Simulation summary

According to r²SCAN+rVV10, perovskite SrZrO3 with 1 Ga for Zr and 1 interstitial H in 8 formula units (lowest arrangement found, stress-free, space group P1) (remark: not checked against measurements) has a fractional contribution of oxygen to the valence band edge of 0.95, a CBM Zr fraction of 0.86, a CBM O fraction of 0.07 and a CBM Sr fraction of 0.07.
According to r²SCAN+rVV10, perovskite KNbO3 ((110) film at -2% biaxial strain, space group Amm2) (remark: not checked against measurements) has a fractional contribution of oxygen to the valence band edge of 1, a CBM Nb fraction of 0.88 and a CBM O fraction of 0.10.
At the r²SCAN+rVV10 level, rock-salt MgO with 2 Ga for Mg and 2 Li for Mg in 16 formula units (lowest arrangement found, stress-free, space group P4/mmm) (remark: not checked against measurements) shows a fractional contribution of oxygen to the valence band edge of 0.97.
According to r²SCAN+rVV10, perovskite BaZrO3 with 1 Mg for Zr and 2 Nb for Zr in 8 formula units (lowest arrangement found, stress-free, space group P4/m) (remark: not checked against measurements; its symmetry isn't settled) has a fractional contribution of oxygen to the valence band edge of 0.98, a CBM Nb fraction of 0.51, a CBM Zr fraction of 0.37 and a CBM O fraction of 0.09.
At the r²SCAN+rVV10 level, defective rutile TiO2 with 2 Ti substituted by W and 1 additional Ti atom removed in a cell of 16 formula units (lowest arrangement found, stress-free, space group Fmmm) (remark: not checked against measurements) shows a fractional contribution of oxygen to the valence band edge of 0.96, a CBM Ti fraction of 0.75, a CBM W fraction of 0.19 and a CBM O fraction of 0.06.
According to r²SCAN+rVV10, an anatase-phase TiO2/HfO2 superlattice with (100) interfaces (2 and 2 cation planes in turn, stress-free, space group Pmna) (remark: not checked against measurements; functionals give different space groups) has a fractional contribution of oxygen to the valence band edge of 0.97, a CBM Ti fraction of 0.84, a CBM Hf fraction of 0.10 and a CBM O fraction of 0.07.
At the r²SCAN+rVV10 level, Sr-site-substituted SrZrO3 in the perovskite structure (1 Cd per 8 f.u.) (stress-free, space group Pm) (remark: not checked against measurements) shows a fractional contribution of oxygen to the valence band edge of 0.96, a CBM Zr fraction of 0.84, a CBM Sr fraction of 0.09 and a CBM O fraction of 0.07.